| Formula | Symmetry | Case | Functional | Remark | Result |
|---|---|---|---|---|---|
| gaseous Te(SiH3) | - | name: (silyl)tellurium | ωB97X-D3(BJ) | - | ZPE 0.672 eV; lowest harmonic vibrational wavenumber 361 cm-1; highest harmonic frequency 2263 cm-1 |
| iridium (Ir) | Fm-3m, no. 225 | He_i center, energetically most favorable site, chemical potential taken from gaseous He | r²SCAN+rVV10 on rescaled r²SCAN geometries | not checked against measurements | solution energy without ZPE correction 6.69 eV; zero-point-corrected dissolution energy (zero-point term from r²SCAN) 6.80 eV |